Computed values

r²SCAN+U predicts that triclinic Cu2Ni2O5 (P-1, triclinic) has a formation energy of -0.9 eV per atom.